Zr2SSeTe2 [P3m1, #156], As_Te defect (site 1 of 2), 1 out of 8
functional: PBE+D3(BJ)
lattice parameter along the a axis: 3.767 Å
unit-cell parameter c: 12.84 Å
average bond length at the dopant site (3 nearest neighbors): 2.621 Å
relative variation of the volume per atom: 0.514 %

B2 PdCu [Pm-3m], Ni substituting for Cu, 1 in 16
functional: PBEsol
lattice parameter along the a axis: 2.960 Å
average bond length at the dopant site (8 nearest neighbors): 2.549 Å
relative variation of the volume per atom: -0.201 %

carbon, nanosheet
functional: PBEsol
lattice parameter along the a axis: 2.461 Å
avg. NN distance rNN: 1.421 Å
thickness between the outermost atoms: 0.000 Å
mean separation ⟨d⟩ between carbon and its 3 closest neighbors: 1.421 Å

Mg2GeO2Se2 [Cm, #8]
functional: PBEsol
lattice parameter along the a axis: 10.84 Å
cell length b: 9.210 Å
unit-cell parameter c: 5.604 Å
ρ_calc: 3.696 g/cc
avg. NN distance rNN: 2.001 Å
angle between the a and c axes of the conventional cell: 91.80 deg